Relaxed structures from a DFT study of Mo(N(CH3)2)4 adsorbed on Si-terminated tetragonal MoSi2(112) precovered with 6.1 Cl per nm²

They can include metastable forms and reference structures, such as a clean host or a free molecule. Learned potentials proposed many of the starting structures, and made any amorphous part.

A slab (C8Cl10H24Mo33N4Si80), relaxed in rev-vdW-DF2 with the first 64 atoms held:
159
Lattice="12.8556 0 0 -0.0108 12.8556 0 0 0 30" pbc="T T F"
Si 0.033 0.033 6
Si 6.461 0.033 6
Si 3.244 3.247 6
Si 9.672 3.247 6
Si 0.028 6.461 6
Si 6.456 6.461 6
Si 3.239 9.675 6
Si 9.667 9.675 6
Si 4.03 0.817 6.673
Si 10.458 0.817 6.673
Si 0.814 4.031 6.673
Si 7.242 4.031 6.673
Si 4.025 7.245 6.673
Si 10.453 7.245 6.673
Si 0.808 10.459 6.673
Si 7.236 10.459 6.673
Mo 1.63 1.631 7.321
Mo 8.058 1.631 7.321
Mo 4.841 4.845 7.321
Mo 11.269 4.845 7.321
Mo 1.624 8.059 7.321
Mo 8.052 8.059 7.321
Mo 4.836 11.273 7.321
Mo 11.263 11.273 7.321
Si 5.657 2.445 7.968
Si 12.085 2.445 7.968
Si 2.44 5.659 7.968
Si 8.868 5.659 7.968
Si 5.652 8.873 7.968
Si 12.079 8.873 7.968
Si 2.435 12.087 7.968
Si 8.863 12.087 7.968
Si 0.015 0.015 8.641
Si 6.443 0.015 8.641
Si 3.226 3.229 8.641
Si 9.654 3.229 8.641
Si 0.01 6.443 8.641
Si 6.438 6.443 8.641
Si 3.221 9.657 8.641
Si 9.649 9.657 8.641
Mo 4.042 0.829 9.289
Mo 10.47 0.829 9.289
Mo 0.826 4.043 9.289
Mo 7.253 4.043 9.289
Mo 4.037 7.257 9.289
Mo 10.465 7.257 9.289
Mo 0.82 10.471 9.289
Mo 7.248 10.471 9.289
Si 1.642 1.643 9.937
Si 8.069 1.643 9.937
Si 4.853 4.857 9.937
Si 11.281 4.857 9.937
Si 1.636 8.071 9.937
Si 8.064 8.071 9.937
Si 4.847 11.285 9.937
Si 11.275 11.285 9.937
Si 5.639 2.427 10.609
Si 12.066 2.427 10.609
Si 2.422 5.641 10.609
Si 8.85 5.641 10.609
Si 5.633 8.855 10.609
Si 12.061 8.855 10.609
Si 2.417 12.069 10.609
Si 8.845 12.069 10.609
Mo 0.026 0.016 11.228
Mo 3.228 9.664 11.246
Mo 9.665 9.664 11.22
Mo 6.452 0.028 11.261
Mo 9.627 3.227 11.318
Mo 3.231 3.265 11.272
Mo 0.034 6.449 11.287
Mo 6.442 6.453 11.26
Si 0.794 4.037 11.847
Si 10.475 7.201 11.798
Si 0.817 10.461 11.837
Si 10.43 0.821 11.885
Si 7.26 4.024 11.884
Si 4.032 7.249 11.876
Si 4.035 0.81 11.996
Si 7.238 10.466 11.996
Si 7.985 1.588 12.623
Si 1.652 1.645 12.69
Si 4.798 4.868 12.712
Si 1.61 8.061 12.702
Si 8.037 8.07 12.691
Si 4.822 11.269 12.67
Si 11.306 11.286 12.707
Si 11.348 4.922 12.819
Mo 12.044 2.4 13.104
Mo 5.606 2.462 13.147
Mo 12.059 8.856 13.121
Mo 8.838 5.609 13.218
Mo 5.595 8.835 13.181
Mo 2.356 12.023 13.163
Mo 8.878 12.043 13.223
Mo 2.405 5.639 13.271
Si 9.65 9.723 13.741
Si 0.079 0.061 13.76
Si 6.396 6.529 13.799
Si 3.182 9.708 13.771
Si 6.5 12.78 13.826
Si 3.229 3.24 13.872
Si 9.835 3.354 13.896
Si 0.039 6.52 13.978
Si 10.224 7.508 14.187
Si 0.818 3.827 14.38
Si 0.586 10.509 14.424
Si 10.669 0.526 14.512
Si 6.796 4.266 14.453
Si 3.704 7.432 14.453
Si 4.935 1.231 15.093
Cl 3.182 12.796 15.434
Cl 6.532 9.745 15.455
Si 8.281 11.213 15.488
Cl 8.969 2.456 15.668
Cl 9.297 6.434 15.809
H 11.546 4.808 16.06
N 0.659 3.997 16.215
Mo 1.899 5.877 16.262
H 11.794 6.765 16.316
N 3.583 7.536 16.287
H 4.08 9.614 16.353
H 0.679 1.883 16.488
H 5.112 6.083 16.537
H 2.335 9.243 16.517
Cl 0.531 10.787 16.543
Cl 11.137 0.358 16.592
H 2.286 2.65 16.582
H 11.617 3.118 16.623
Cl 6.878 4.486 16.585
C 12.108 4.102 16.68
Cl 9.602 9.977 16.683
C 1.229 2.77 16.842
H 4.204 4.191 16.812
H 5.637 7.756 16.821
H 12.093 8.449 16.825
C 3.34 8.912 16.776
C 4.807 7.044 16.952
Cl 5.239 1.511 17.13
C 12.212 7.387 17.103
Cl 7.637 12.359 17.11
N 0.751 7.049 17.317
H 12.096 4.448 17.726
C 3.827 4.278 17.841
H 1.117 2.825 17.933
N 2.635 5.1 17.899
H 3.46 8.947 17.868
H 4.612 6.926 18.03
H 11.633 7.215 18.031
H 3.618 3.266 18.216
H 1.096 8.848 18.379
H 4.639 4.699 18.459
C 1.198 7.761 18.523
H 2.234 7.522 18.774
C 2.01 4.968 19.214
H 0.985 5.349 19.22
H 0.548 7.487 19.372
H 1.991 3.91 19.526
H 2.601 5.51 19.975
